Calculated properties

compound, symmetry, system, method, DOS within ~0.4 eV of EF [states/eV per atom]
HfTa2C3, P2/m, "Si substituting for C (site 2 of 4), 16.7% Si", r²SCAN, 0.275